DFT results

Task: estimate the r2SCAN result for Ni2 Sc2 Se7 in Fd-3m.
Answer: cell volume per atom 20.5 Å3/atom